Computed values

## La2Pt2Ga3Ge3 in C2
DFT-LDA results
remark: doubtful: it includes the strain energy of another functional's geometry
formation energy referenced to the I4mm phases of LaPtGa3 and LaPtGe3: -27.37 meV/atom

## LaPtGa2Ge in Fmm2
WC results
remark: doubtful: it includes the strain energy of another functional's geometry
formation energy referenced to the I4mm phases of LaPtGa3 and LaPtGe3: -48.85 meV/atom